First-principles data

At the MACE-MPA-0 (machine-learned potential) level, YNbO4 in Cmc2_1 (remark: without LO-TO splitting) shows a highest zone-center phonon frequency of 861 cm-1. As measured, YNbO4 (M fergusonite (monoclinic), C2/c) has a highest zone-centre phonon of 832 cm⁻¹ (Raman-active modes only, Raman spectroscopy).

According to rVV10, Sn2ZrSe6 in R-3 (-1.2% biaxial strain in the (0001) plane) has a lowest optical phonon at the zone centre (negative if imaginary) of -32.74 cm⁻¹.